## ordered Mg0.5Cd0.5Se(010) surface [Cm, no. 8], slab thickness = 4.3 Å
HISS+SOC results
calculated direct band gap: 3.680 eV

## Y2Ge3N4O3 [P-42_1m, no. 113]
GW (G0W0@r2SCAN) results
calculated direct band gap: 4.130 eV

## yttrium molybdenum nitride YMoN3 [Ama2, no. 40], (100)-oriented surface, slab thickness = 7.4 Å
TASK results
calculated direct band gap: 2.686 eV

## sodium lithium telluride NaLiTe [P4/nmm, no. 129], (100)-oriented surface, slab thickness = 6.7 Å
GW (G0W0@r2SCAN) results
calculated direct band gap: 3.819 eV